Computed values

At the RPBE//rev-vdW-DF2 level, the dissociation of SiCl3OC(CH3)(CHC(CH3)(O))* into SiCl2OC(CH3)(CHC(CH3)(O))* and Cl* on Ru/Si-terminated RuSi(110) (CsCl structure) (remark: not checked against measurements; a lower, chelated state may have been missed) shows a reaction energy (each species adsorbed separately) of -0.68 eV.
According to optB88-vdW//rev-vdW-DF2, the reaction CH2CH* → CH2* + CH* on Si-terminated IrSi(011) (axes b < a < c) (remark: not checked against measurements) has a reaction energy (each species adsorbed separately) of 0.90 eV.
At the HSE06-D3(BJ)//r2SCAN+rVV10 with a ωB97M-V cluster correction level, the reaction BH2* + H* → BH* + H2(g) (elimination from an adsorbed fragment; the group's H leaves with the other site's H, and its B atom bonds to that site) at two bonded surface atoms (Si-BH2 and Si-H) on otherwise H-passivated Si(110) surface (cell area 1.25 nm²) (remark: not checked against measurements) shows a reaction energy (to the separated products) of 2.15 eV, a reaction energy (to the adsorbed products, before desorption) of 2.11 eV and a desorption energy of the gaseous product of 0.05 eV.
At the rev-vdW-DF2 level, the reaction dmbd* + O* → CH3C(CH)C(CH2)CH3* + OH* on Ru(10-15) (dmbd: 2,3-dimethylbutadiene) (remark: not checked against measurements) shows a reaction energy (each species adsorbed separately) of 0.56 eV.
At the PBE0-D3(BJ) on r2SCAN+rVV10 geometries level, the reaction Si-C + HF → Si-F + H-C of one molecule with one Si-C bond in amorphous hydrogenated silicon carbide (a-SiC:H) containing 42 at.% hydrogen (Si40C44H60 model) (a single bond of length 1.9 Å selected for low TS energy, target Si bound to 4 C, departing C bound to 4 Si at 86°, 121° and 122° from the bond) (remark: the same calculation in r2SCAN+rVV10 missed its lab check on reaction energies; the glass is a bond-switching model) shows a reaction energy (from the free gas and the empty glass, negative if favourable) of 0.28 eV.
According to optB88-vdW//rev-vdW-DF2, AlFI(a) → AlI(a) + F(a) on NiAl(110)-Al/Ni (remark: this method puts whole depositions too far uphill) has a reaction energy (each species adsorbed separately) of 0.73 eV.
According to r2SCAN+rVV10, the reaction Mo(NtBu)2(NMe2)2 → Mo(NtBu)2(NMe2)* + NMe2* (Mo(NtBu)2(NMe2)2 = bis(tert-butylimido)bis(dimethylamido)molybdenum) at a full inhibitor layer of aniline (bound by aniline → C6H6N* + ½ H2; 2.0 per nm²) on clean W(110) (surface cell area 1.48 nm²) (remark: not checked against measurements) has a reaction energy (from the separated reactants to the adsorbed products) of -0.39 eV.
According to r2SCAN+rVV10//rev-vdW-DF2, scission of surface-bound SiF2CH3 into surface-bound CH3 and SiF2 on the Co/Si termination of CoSi(100) (remark: not checked against measurements; the slab's lower magnetic state isn't used) has a reaction energy (each species adsorbed separately) of 0.25 eV.
According to r2SCAN+rVV10, the reaction BuNH2 → C4H10N* + H* (by N-H scission, opening one of the surface's Si-N bonds; BuNH2 = butylamine) on amorphous Si3N4 with 4.3×10¹⁴ cm⁻² NH2 and 4.3×10¹⁴ cm⁻² NH (surface cell area 1.16 nm²) (remark: not checked against measurements; its edge-sharing tetrahedra may be unusually reactive; one patch of a glass that a learned potential made; the slab has a lower form) has a reaction energy (from the separated reactants to the adsorbed products) of -0.68 eV.
At the r2SCAN+rVV10 level, the reaction OH* + Hacac → acac* + H2O (Hacac = acetylacetone (enol)) on amorphous HfO2 with 6.7 OH per nm² (1.19 nm² cell) (remark: not checked against measurements; one patch of a glass that a learned potential made) shows a reaction energy (from the separated reactants to the adsorbed products) of -1.30 eV, a reaction energy (from the separated reactants to the separated products) of -0.57 eV and a desorption energy of the gaseous product of 0.73 eV.
At the rev-vdW-DF2 level, HCO* dissociation to CH* + O* on O/Rh(111) with an initial coverage of 7.9 O atoms/nm² (supercell area of 1.01 nm²) (remark: not checked against measurements; the layer rearranges into a higher form than its reference, and a lower one may exist; the search may have missed a lower arrangement of the layer) shows a reaction energy (each species adsorbed separately) of 0.60 eV.
According to r2SCAN+rVV10, the reaction [C2H3O2]* + Ru(tmm)(CO)3 → [C2H3O2]Ru(tmm)(CO)2* + CO (Ru(tmm)(CO)3 = tricarbonyl(trimethylenemethane)ruthenium) at a full inhibitor layer of acetic acid (bound by AcOH + OH* → C2H3O2* + H2O; 5.6 per nm²) on Cu2O(100) with 5.6 bridging OH per nm² (a model of copper's native oxide) (1.43 nm² cell) (remark: not checked against measurements; the separated products may be too high) has a reaction energy (from the separated reactants to the separated products) of 1.11 eV.
At the r2SCAN on r2SCAN+rVV10 geometries level, the reaction Si-OH + HCl → Si-Cl + H2O of one molecule with one Si-OH bond in a-SiO2 (1 OH per 6 Si, Si36O75H6 supercell) (minimum encountered when sampling such bonds) (remark: the same calculation in r2SCAN+rVV10 missed its lab check on reaction energies; the glass is a bond-switching model) shows a reaction energy (from the free gas and the empty glass, with the by-product removed to the gas, negative if favourable) of 0.21 eV.
According to optB88-vdW//r2SCAN+rVV10, the reaction O-H* + HfCp(NMe2)3 → O-Hf(C5H5)(NMe2)2* + HNMe2 (HfCp(NMe2)3 = (cyclopentadienyl)tris(dimethylamido)hafnium) on a-Ta2O5 with an OH site density of 4.7 sites/nm² (surface cell area 1.27 nm²) (remark: not checked against measurements; one patch of a glass that a learned potential made; the slab has a lower form) has a reaction energy (from the separated reactants to the adsorbed products) of -2.81 eV, a reaction energy (from the separated reactants to the separated products) of -1.82 eV, a reaction energy (from the separated reactants to the separated products, with the surface annealed) of -1.93 eV and a desorption energy of the gaseous product of 0.99 eV.
At the optB88-vdW//r2SCAN+rVV10 level, the reaction C4H10N* → C4H9* + HN* at a full inhibitor layer of butylamine (bound by BuNH2 → C4H10N* + ½ H2; 6.1 per nm²) on clean Cu(111) (surface cell area 1.48 nm²) (remark: r2SCAN+rVV10 missed its lab check on layers' densities and losses; the products may lie far above their lowest places) shows a reaction energy (to the adsorbed products) of 1.63 eV.
According to ωB97M-V//r2SCAN+rVV10, the reaction [C2H3O2]* + Ta(NMe2)5 → NMe2* + [C2H3O2]Ta(NMe2)4 (Ta(NMe2)5 = pentakis(dimethylamido)tantalum) at a full inhibitor layer of acetic acid (bound by AcOH + OH* → C2H3O2* + H2O; 3.4 per nm²), less one molecule per cell, on amorphous SiO2 with 4.1 OH per nm² (1.45 nm² cell) (remark: not checked against measurements; one patch of a glass that a learned potential made; the separated products may be too high; the slab has a lower form) has a reaction energy (from the separated reactants to the separated products) of -0.38 eV.
At the rev-vdW-DF2 level, CH3CH(ads) → CH3C(ads) + H(ads) on the Co(0001) surface (remark: not checked against measurements) shows a reaction energy (each species adsorbed separately) of -0.59 eV.
According to optB88-vdW//rev-vdW-DF2, the elementary step Al(CH3)* + * → Al* + CH3* on IrAl(110) (Al/Ir termination) (remark: this method puts whole depositions too far uphill) has a reaction energy (each species adsorbed separately) of 0.87 eV.
According to RPBE//rev-vdW-DF2, the reaction Mo(CH3)Cp2Cl* + H* → MoCp2Cl* + CH4* on Mo(110) (remark: this method puts whole depositions too far uphill) has a reaction energy (each species adsorbed separately) of -0.11 eV.
According to rev-vdW-DF2, the formation of surface-bound EtCp and one O adatom from the adsorbed ring species cyclo[C(CH2CH3)(O)CHCHCHCH] on Ir(211) (remark: not checked against measurements) has a reaction energy (each species adsorbed separately) of -0.94 eV.
At the r2SCAN+rVV10//rev-vdW-DF2 level, the reaction CH3CHCH2* → CH3CCH2* + H* on Al-terminated θ-CuAl2(001) (remark: not checked against measurements) shows a reaction energy (each species adsorbed separately) of 0.31 eV.
According to optB88-vdW//rev-vdW-DF2, the reaction SiHCl2* → SiHCl* + Cl* on Mo/Si-terminated tetragonal MoSi2(110) (remark: not checked against measurements) has a reaction energy (each species adsorbed separately) of -0.24 eV.
At the rev-vdW-DF2 level, the reaction Al(CH3)3Br* + TiBr3* → Al(CH3)2Br* + Ti(CH3)Br3* on the Al-terminated Al3Ti(110) surface (remark: this method puts whole depositions too far uphill; the program warned about an electronic state; an adsorbate has partly split) shows a reaction energy (each species adsorbed separately) of -0.62 eV.
According to rev-vdW-DF2, Ti(NH)Cl2(a) → TiNCl2(a) + H(a) on TiN(100)-N/Ti (remark: this method puts whole depositions too far uphill) has a reaction energy (each species adsorbed separately) of 0.73 eV.